At the HSE06 on r²SCAN+rVV10 geometries level, Al_Hf–V_O complex at the 180° (010) domain wall in orthorhombic Pca2_1 HfO$_{2}$ (for a complex in the +1 charge state at (0, 0, 0) and (-0.25, -0.25, 0.25) of the nonpolar parent cell, one per 53 Å² of wall, 3-fold oxygen site, tetragonal distortion unreversed, polar layers in registry) (remark: not checked against measurements; uncorrected for its images' field, which can attract the wall) shows an abs(E$_{domain}$ 1 − E$_{domain}$ 2) of the defect of 0.184 eV.